DFT results

According to PBEsol, intermetallic Fe2PdPt (No. 119) has a V/N of 13.3 Å^3/atom.
At the AK13 level, Mg6S4SeTe (No. 8) shows an electron effective mass of 0.40 m₀.
According to r²SCAN, intermetallic TaPd2Al (No. 123) has a lowest Γ-point phonon frequency excluding acoustic modes (imaginary reported as negative) of 115.6 cm^-1.
According to LDA, the lutetium tantalum niobium oxide Lu2TaNbO8 (No. 82) (remark: doubtful: it includes the strain energy of another functional's geometry) has a mixing energy relative to LuNbO4 and LuTaO4 in the I41/a structure of 0.141 meV atom⁻¹.